First-principles data

| formula | symmetry | method | powder d [pm/V] | largest d with pump and harmonic polarised alike [pm/V] | Miller ratio [pm/V] |
|---|---|---|---|---|---|
| chalcopyrite ZnSiAs2 | - | r2SCAN | 76.1 | 104 | 0.076 |
| ZnInGaSe3S | P1 | r2SCAN | 24.7 | 35.0 | 0.155 |